With r2SCAN+rVV10, we obtain for RaSr2Sb2 (P-3m1) a Vzz at the Ra nucleus of 2.14 ×10²¹ V/m², a Ra quadrupolar asymmetry parameter ηQ of 0.00, a Vzz at the Sr nucleus of 2.32 ×10²¹ V/m², a Sr quadrupolar asymmetry parameter ηQ of 0.00, an absolute value of the nuclear quadrupole coupling constant of strontium of 17.1 MHz and a highest Sr NQR frequency of 2.85 MHz. With DFT (r2SCAN), we obtain for Ca3NiAg (P21/m) a Vzz at the Ni nucleus of 1.27 ×10²¹ V/m², a Ni quadrupolar asymmetry parameter ηQ of 0.36, an absolute value of the nuclear quadrupole coupling constant of nickel of 4.99 MHz, a highest Ni NQR frequency of 2.55 MHz, a Vzz at the Ag nucleus of -3.48 ×10²¹ V/m² and an Ag quadrupolar asymmetry parameter ηQ of 0.37. With r2SCAN+rVV10, we obtain for RbY2InSe4 (P-6m2) a Vzz at the In nucleus of -2.46 ×10²¹ V/m², an In quadrupolar asymmetry parameter ηQ of 0.00, an absolute value of the nuclear quadrupole coupling constant of indium of 45.9 MHz and a highest In NQR frequency of 7.66 MHz. With r2SCAN+rVV10, we obtain for Y6AlTe5 (C2/m) a Vzz at the Al nucleus of 0.12 ×10²¹ V/m², an Al quadrupolar asymmetry parameter ηQ of 0.80, an absolute value of the nuclear quadrupole coupling constant of aluminum of 0.419 MHz and a highest Al NQR frequency of 0.115 MHz. Calculations on NpPN (Cmcm) with DFT (r2SCAN) yield a Vzz at the P nucleus of 8.35 ×10²¹ V/m², a P quadrupolar asymmetry parameter ηQ of 0.28, a Vzz at the N nucleus of -0.29 ×10²¹ V/m², a N quadrupolar asymmetry parameter ηQ of 0.74, an absolute value of the nuclear quadrupole coupling constant of nitrogen of 0.144 MHz and a highest N NQR frequency of 0.135 MHz. With r2SCAN+rVV10, we obtain for Ca2La2Sb2N (I4/mmm) a Vzz at the Ca nucleus of -7.98 ×10²¹ V/m², a Ca quadrupolar asymmetry parameter ηQ of 0.13, an absolute value of the nuclear quadrupole coupling constant of calcium of 7.87 MHz, a highest Ca NQR frequency of 1.68 MHz, a Vzz at the La nucleus of -11.2 ×10²¹ V/m² and a La quadrupolar asymmetry parameter ηQ of 0.00. With DFT (r2SCAN), we obtain for Ni2PdPtGe2 (P4mm) a Vzz at the Ni nucleus of 1.31 ×10²¹ V/m², a Ni quadrupolar asymmetry parameter ηQ of 0.35, an absolute value of the nuclear quadrupole coupling constant of nickel of 5.12 MHz, a highest Ni NQR frequency of 2.61 MHz, a Vzz at the Pd nucleus of -3.67 ×10²¹ V/m² and a Pd quadrupolar asymmetry parameter ηQ of 0.00. With r2SCAN+rVV10, we obtain for Se2IBr (C2/c) a Vzz at the Se nucleus of 31.7 ×10²¹ V/m², a Se quadrupolar asymmetry parameter ηQ of 0.76, a Vzz at the I nucleus of 127 ×10²¹ V/m², an I quadrupolar asymmetry parameter ηQ of 0.02, an absolute value of the nuclear quadrupole coupling constant of iodine of 2109 MHz and a highest I NQR frequency of 633 MHz. With DFT (r2SCAN), we obtain for AlSnAsO6 (P-31c) a Vzz at the As nucleus of 0.95 ×10²¹ V/m², an As quadrupolar asymmetry parameter ηQ of 0.00, an absolute value of the nuclear quadrupole coupling constant of arsenic of 7.14 MHz, a highest As NQR frequency of 3.57 MHz, a Vzz at the O nucleus of -11.6 ×10²¹ V/m² and an O quadrupolar asymmetry parameter ηQ of 0.97. With DFT (r2SCAN), we obtain for Rh2Pt8Ag (C2/m) a Vzz at the Rh nucleus of -1.45 ×10²¹ V/m², a Rh quadrupolar asymmetry parameter ηQ of 0.66, a Vzz at the Ag nucleus of -0.40 ×10²¹ V/m² and an Ag quadrupolar asymmetry parameter ηQ of 0.81. With r2SCAN+rVV10, we obtain for Tl2YBiSe4 (P2/m) a Vzz at the Y nucleus of 1.05 ×10²¹ V/m², an Y quadrupolar asymmetry parameter ηQ of 0.38, a Vzz at the Bi nucleus of 5.50 ×10²¹ V/m², a Bi quadrupolar asymmetry parameter ηQ of 0.45, an absolute value of the nuclear quadrupole coupling constant of bismuth of 56.1 MHz and a highest Bi NQR frequency of 9.20 MHz. Calculations on Ba2Au2HgH6 (C2/m) with DFT (r2SCAN) yield a Vzz at the Ba nucleus of 2.95 ×10²¹ V/m², a Ba quadrupolar asymmetry parameter ηQ of 0.81, an absolute value of the nuclear quadrupole coupling constant of barium of 16.8 MHz and a highest Ba NQR frequency of 9.30 MHz.